Computed values

crystal & case & theory & result \\
\hline
gaseous Sn(dmae)2 & dmae: 2-dimethylaminoethoxo & PBE0-D3(BJ) & Sn-O distance (centre to ligand) 2.059 Å; Sn-N distance (centre to ligand) 2.500 Å; intrinsic atomic orbital charge on the central Sn 0.79 e; Bader charge on the central Sn 1.29 e \\
gaseous SnOBr2 & name: dibromooxotin & ωB97X-D3(BJ) & Sn-O distance 1.809 Å; Sn-Br distance (center to ligand) 2.421 Å; Br-Sn-Br angle 105 degrees; Br-Sn-O angle 128 degrees \\
third transition state in the aqueous cleavage of the Sn-O bond of Sn(CH3)(OH)2-OSn(OH)2CH3 (a cluster model of a tin-oxo resist) by NH3 & 3 further explicit waters, etchant at 1 mol/L, a path on which the metal first binds the new group; at this point: Sn-O breaks & B3LYP-D4/C-PCM & Sn-O distance (bond to the leaving group) 2.792 Å; magnitude of the imaginary frequency 76 cm-1 \\
aqueous Sn–O cleavage intermediate of Sn(OH)₃-OSn(OH)₃ (cluster model for SnO₂) with HF₂⁻ as the attacking species & no further explicit waters, etchant at 1 mol/L, a path on which the metal first binds the new group; at this point: with the bond whole and a new group other than water on the metal & B3LYP-D4/C-PCM & Sn-O distance (bond to the leaving group) 1.993 Å; Sn-F distance (new bond) 2.030 Å; angle between the new bond and the bond to the leaving group 90 degrees \\
gaseous SnOF2⁺ & doublet, cation of: difluorooxotin & ωB97X-D3(BJ) & Sn-O distance 1.924 Å; Sn-F distance (center to ligand) 1.843 Å; F-Sn-F angle 116 degrees; F-Sn-O angle 122 degrees \\
the first transition state in the aqueous cleavage of the Sn-O bond of Sn(OH)3-OSn(OH)3 (a cluster model of SnO2) by F⁻ & no further explicit waters, etchant at 1 mol/L, a path on which the metal first binds the new group; at this point: Sn-F forms & B3LYP-D4/C-PCM & Sn-O distance (bond to the leaving group) 1.976 Å; magnitude of the imaginary frequency 70 cm-1; Sn-F distance (forming bond) 3.142 Å; angle between the forming bond and the bond to the leaving group 88 degrees \\
the first transition state in the aqueous cleavage of the Sn-O bond of Sn(OH)3-OSn(OH)3 (a cluster model of SnO2) by HF & 3 further explicit waters, etchant at 1 mol/L, a path on which the metal first binds the new group; at this point: Sn-F forms and 2 H transfers & B3LYP-D4/C-PCM & Sn-O distance (bond to the leaving group) 2.178 Å; magnitude of the imaginary frequency 46 cm-1; Sn-F distance (forming bond) 3.112 Å; angle between the forming bond and the bond to the leaving group 89 degrees \\
the second transition state in the aqueous cleavage of the Sn-O bond of Sn(OH)3-OSi(OH)3 (a cluster model of a silicate of Sn) by H2O2 (keeping its O-O bond) & 3 further explicit waters, etchant at 1 mol/L, a path on which the metal first binds the new group; at this point: 2 H transfers & B3LYP-D4/C-PCM & Sn-O distance (bond to the leaving group) 2.154 Å; magnitude of the imaginary frequency 448 cm-1 \\